Computed values

Crystal & Space group & Functional & Remark & Highest optical phonon frequency at Γ [cm⁻¹] \\
\hline
orthorhombic ordered Mg0.75Cd0.25O & Pmmm & r2SCAN & without LO-TO splitting & 596 \\
trigonal TlPbCsCl6 & P312 & MACE-MPA-0 (machine-learned potential) & without LO-TO splitting & 257 \\
tetragonal Al2TiInSb4 & I-4 & PBEsol & without LO-TO splitting & 299 \\
Lu2S2Te & Immm & PBEsol & without LO-TO splitting & 318 \\